Computed values

Crystal	Space group	Functional	Remark	Mixing energy relative to CoNi2Cu2 and CoNi2Pt2 in the Imm2 structure [meV atom⁻¹]
CoNi2CuPt	No. 5	SOGGA	doubtful: it includes the strain energy of another functional's geometry	-12.41